According to DFT-r2SCAN, Al2La3O7 (I4/mmm, #139) has a lattice parameter a of 3.774 Å and a c-axis length of 20.20 Å.
According to DFT-r2SCAN, an aluminum dopant on a gallium site (site 1 of 3) in Ca4Ga3Mg (P4/mmm, #123) (1 in 12) has a lattice parameter a of 5.227 Å, a c-axis length of 7.489 Å, a mean dopant–neighbour distance over the 8 closest atoms of 3.204 Å and a change in cell volume per atom of 0.350 %.